Task: estimate the r²SCAN on r²SCAN+rVV10 geometries result for a Cl atom (bonded to O of the surface) of reacted Cl2 (split into Cl (on O) and Cl (on In)) on (111)-oriented bixbyite In2O3 with a bare surface (coverage 0.56 per nm²) (remark: other products may be lower; less sure, as electrons probably drifted into a level that the hole pulls down).
Answer: net Bader charge of the core-ionized chlorine atom, core-hole charge included 0.55 e and extra electrons in the adsorbate's Bader volumes with the core hole relative to the ground state (overestimate of charge transfer) 0.63

Task: estimate the r²SCAN on r²SCAN+rVV10 geometries result for a Cl atom (bonded to 3 W of the surface) of the adsorbed product of the step MoO2Cl2 → MoO2Cl* + Cl* on W(110) with half a monolayer of O adsorbed at three-fold hollows in a (2×1) pattern (coverage 0.88 per nm²) (remark: the product may have lower forms).
Answer: Cl Bader charge (ground state) -0.54 e, net Bader charge of the core-ionized chlorine atom, core-hole charge included -0.03 e and extra electrons in the adsorbate's Bader volumes with the core hole relative to the ground state (overestimate of charge transfer) 0.55

Q: What does r²SCAN on r²SCAN+rVV10 geometries give for a Cl atom (bonded to W, and to Ta of the surface; Cl-W 2.51 Å, Cl-surface Ta 2.46 Å; one of 2 alike) of intact adsorbed WCl5 on distorted form of the adsorbate-free c-TaN(100) surface (coverage 0.65 per nm²) (remark: the thin slab distorts; the surface is metastable, as it has a lower form)?
A: The Cl Bader charge (ground state) is -0.60 e, the net Bader charge of the core-ionized chlorine atom, core-hole charge included is -0.01 e and the extra electrons in the adsorbate's Bader volumes with the core hole relative to the ground state (overestimate of charge transfer) is 0.63.

Q: What does r²SCAN on r²SCAN+rVV10 geometries give for a Cl atom (bonded to Hf; Cl-Hf 2.36 Å) of intact adsorbed HfCl4 on beta-Ga2O3 (010) (clean surface) (coverage 0.73 per nm²) (remark: the surface is metastable, as it has a lower form; at best metastable, as a reacted form is lower; a bond of the surface opens)?
A: The Cl Bader charge (ground state) is -0.62 e, the net Bader charge of the core-ionized chlorine atom, core-hole charge included is 0.09 e and the extra electrons in the adsorbate's Bader volumes with the core hole relative to the ground state (overestimate of charge transfer) is 0.26.

Q: What does r²SCAN on r²SCAN+rVV10 geometries give for a Cl atom (bonded to Si) of intact adsorbed SiCl4 on partially F-terminated AlN(0001) (three F to every four top Al atoms) (coverage 1.00 per nm²) (remark: the slab has an unscreened polarization field; at best metastable, as a reacted form is lower; a bond of the surface opens)?
A: The Cl Bader charge (ground state) is -0.66 e, the net Bader charge of the core-ionized chlorine atom, core-hole charge included is 0.09 e and the extra electrons in the adsorbate's Bader volumes with the core hole relative to the ground state (overestimate of charge transfer) is 0.16.

Task: estimate the r²SCAN on r²SCAN+rVV10 geometries result for a Cl atom (bonded to Ti, and to Hf of the surface; one of 2 alike) of intact adsorbed TiCl4 on fluorinated monoclinic HfO2(001), with 7.6 bridging F per nm² (coverage 0.95 per nm²) (remark: one of several forms of this termination; the surface is metastable, as it has a lower form).
Answer: Cl Bader charge (ground state) -0.60 e, net Bader charge of the core-ionized chlorine atom, core-hole charge included 0.05 e and extra electrons in the adsorbate's Bader volumes with the core hole relative to the ground state (overestimate of charge transfer) 0.18

Q: What does r²SCAN on r²SCAN+rVV10 geometries give for a Cl atom (bonded to Al) of intact adsorbed AlMeCl2 on Ir(111) with a quarter monolayer of O adsorbed at fcc hollows in a (2×2) pattern (coverage 0.98 per nm²) (remark: at best metastable, as a reacted form is lower)?
A: The Cl Bader charge (ground state) is -0.80 e, the net Bader charge of the core-ionized chlorine atom, core-hole charge included is -0.01 e and the extra electrons in the adsorbate's Bader volumes with the core hole relative to the ground state (overestimate of charge transfer) is 0.26.

Q: What does r²SCAN on r²SCAN+rVV10 geometries give for a Cl atom (bonded to 2 Al of the surface) of reacted ClF3 (split into Cl (on Al) and 3 × F (on Al)) on bare Al(111) surface (coverage 0.91 per nm²) (remark: other products may be lower)?
A: The Cl Bader charge (ground state) is -0.85 e, the net Bader charge of the core-ionized chlorine atom, core-hole charge included is -0.15 e and the extra electrons in the adsorbate's Bader volumes with the core hole relative to the ground state (overestimate of charge transfer) is 0.33.

Q: What does r²SCAN on r²SCAN+rVV10 geometries give for a Cl atom (in Cl3Ti; bonded to Ti, and to Zr of the surface; Cl-Ti 2.38 Å, Cl-surface Zr 2.76 Å) of the adsorbed product of the step O-H* + TiCl4 → O-TiCl3* + HCl on hydroxylated monoclinic ZrO2(-111), with 4.5 bridging OH per nm² (coverage 0.75 per nm²) (remark: the product may have lower forms)?
A: The Cl Bader charge (ground state) is -0.67 e, the net Bader charge of the core-ionized chlorine atom, core-hole charge included is 0.03 e and the extra electrons in the adsorbate's Bader volumes with the core hole relative to the ground state (overestimate of charge transfer) is 0.24.